Sr2PtZn3Ge4 (P-4m2); DFT-r2SCAN; D_calc 7.09 g/cm^3
Ba2MgWN4 (Pmmn); DFT-r2SCAN (remark: elastically unstable); D_calc 6.24 g/cm^3
La₃Ni₄Ge₄ (Immm, #71); DFT-r2SCAN; D_calc 7.35 g/cm^3
SrCuTe₂Se₄ (I4̄2m, #121); r²SCAN+rVV10; D_calc 5.76 g/cm^3
CaYbAt₄ (P2/m, #10); r²SCAN+rVV10; D_calc 6.85 g/cm^3; DFT+SOC formation energy -1.358 eV per atom
SrTaF₆ (R3̄m, #166); DFT-r2SCAN; D_calc 3.77 g/cm^3
BaSr3Mg (C2/m); DFT-r2SCAN; D_calc 2.78 g/cm^3
AgCuSO₄ (I4̄, #82); DFT-r2SCAN; D_calc 4.76 g/cm^3
BaMnS₃ (C2/c, #15); DFT-r2SCAN; D_calc 4.27 g/cm^3
CeIn₃ (Pm3̄m, #221); DFT-r2SCAN; D_calc 7.77 g/cm^3
Fe₂CoAl (P4mm, #99); DFT-r2SCAN; D_calc 6.95 g/cm^3
C₁₄H₁₀HgN₆S₂ (C2/c, #15); r²SCAN+rVV10; D_calc 2.17 g/cm^3